formula	symmetry	case	experimental value	method	remark	result
Rh3 S8	R3̄, #148	bromine dopant on a sulfur site (4-fold site), 1 out of 24	-	optB88-vdW	-	substitution energy 1.25 eV
zinc metasilicate	Pnma, #62	-	-	PBEsol+D3(BJ)	-	theoretical energy gap 3.83 eV
Ag2 Al1 Ga1 O4	I4̄, #82	-	-	hybrid DFT (HSE06)	-	electron band mass 0.32 m0
NiCu	C2/m	-	-	vdW-DF-cx	-	near-Fermi-level density of states (DOS, window half-width ≈ 0.2 eV) 1.157 states/eV per atom; mean carrier speed at the Fermi energy 2.207 10⁵ m/s; DOS spin polarization near EF -44.47 %; largest local magnetic moment (spin contribution) 0.239 μB
platinum silicide	I4/mcm, #140	(100) face, film 8.2 angstroms in thickness	PtSi (Pnma): work function = 5.4 eV (300 K)	AM05	-	electron work function 4.40 eV
La6In2NO	Fm-3m	Sn substituting for In, 1 in 8	-	DFT (PBEsol)	doubtful	substitution energy -0.78 eV
Ca2 Cu4 Mg1	I4/mcm, #140	scandium dopant on a magnesium site, 1 out of 4	-	DFT-LDA	-	near-Fermi-level density of states (DOS, window half-width ≈ 0.4 eV) 0.527 states/eV per atom
La2 Mg1 O6 V1	R3̄, #148	-	-	DFT (r2SCAN)	-	total magnetic moment per atom 0.10 μB per atom